DFT (r2SCAN) run on CrAsS in P213 finished: closest As–S contact distance = 2.29 Å, closest Cr–S contact distance = 2.46 Å
DFT (r2SCAN) run on Cs2AsF6Cl in R-3m, #166 finished: closest As–F contact distance = 1.74 Å, closest Cs–F contact distance = 3.18 Å, closest Cs–Cl contact distance = 3.62 Å
r2SCAN+rVV10 run on Ag2CsPS4 in I222, #23 finished: closest P–S contact distance = 2.06 Å, closest Ag–S contact distance = 2.44 Å, closest Cs–S contact distance = 3.41 Å
r2SCAN+rVV10 run on BiY5Te4 in I4/mmm, #139 finished: closest Y–Te contact distance = 3.05 Å, closest Y–Bi contact distance = 3.09 Å